Simulation summary

Task: estimate the GGA-PBEsol result for stannite-type CuZn₂InS₄.
Answer: bulk modulus K 78 GPa